Computed values

Crystal; System; Theory; Remark; Defect transition level (0/-1) above EV of Si0.75Ge0.25 [eV]; Energy from the 0/-1 defect transition level up to the Si0.75Ge0.25 CBM [eV]; Et − Ev (0/-1), a-SiO2 [eV]; E_CBM(a-SiO2) − ε(0/-1) [eV]; Defect transition level (0/-2) above EV of Si0.75Ge0.25 [eV]; Energy from the 0/-2 defect transition level up to the Si0.75Ge0.25 CBM [eV]
Sn on Si's site near the interface of SiO2 on Si0.75Ge0.25(001) strained to Si; at a depth of 1.1 Å in amorphous SiO2 from interface 1, 4-fold coordinated by O; HSE06 hybrid DFT; "one site in one model; one charge is only metastable; this method missed its lab check"; 1.86; -0.94; 5.67; 1.80; 1.24; -0.33